Calculated properties

* TiN(111)–orthorhombic Hf<sub>0.5</sub>Zr<sub>0.5</sub>O<sub>2</sub>–TiN(111) sandwich structure with its oxygen content raised by 5.6 atoms/nm², Ti atom (bonded to 3 N at 2.07 to 2.13 Å and 2 O at 2.13 to 2.20 Å; 2.1 Å from the defect's centre; in the electrode's outer plane that the polarization points towards) at an O vacancy (1.5 Å outside the electrode's outer plane that the polarization points towards) in a stack: DFT-r2SCAN (remark: one small model of the interface; the oxide has a head-to-head domain wall; includes a wider rearrangement of the stack; atoms move off their sites) Bader charge of Ti (ground state) 1.46 e
* m-HfO<sub>2</sub>(010) with TiN(001) top and bottom electrodes, Ti atom (bonded to 1 O at 2.04 Å, 1 C at 2.07 Å and 4 N at 2.08 to 2.26 Å; bonded to the added C; in the electrode's outer plane) at C on N's site (in the electrode's outer plane) in a stack: DFT-r2SCAN (remark: one small model of the interface; the stack has a lower, rebuilt form) Bader charge of Ti (ground state) 1.94 e
* Ti on Ni's site in amorphous Ni50Ta50, mean over sites: DFT-r2SCAN (remark: a learned potential made the glass) Bader charge of Ti 1.10 e, Bader volume of Ti 10.1 Å³, magnetic moment of Ti 0 μB, distance from Ti to its nearest atom 2.36 Å
* titanium interstitial in hydrogenated silicon nitride glass (SiN:H), 20 at.% hydrogen, q = +2, average of the lowest-energy sites of the cells: DFT-r2SCAN (remark: the glass is a bond-switching model) Bader charge of Ti 1.87 e, net spin moment 0.5 μB
* TiN(100) (clean surface), surface Ti atom (bonded to 5 N, and to C of the adsorbate; level with the adsorbate-free surface's top heavy atom) beside the adsorbed product of the step CoCp(CO)2 → Co(C5H5)(CO)* + CO*, at a coverage of 0.86/nm²: r2SCAN on r2SCAN+rVV10 geometries (remark: the product may have lower forms) Bader charge of Ti (ground state) 1.82 e, Bader charge of Ti (with the core hole, counting its charge) 1.45 e